When RbBeSiF7 (P3m1, No. 156) is calculated with r2SCAN0, the theoretical energy gap is 10.17 eV.
We ran r2SCAN0 on Cs3Ca2Br4Cl3 (I4/mmm, No. 139) and found that its theoretical energy gap is 6.88 eV.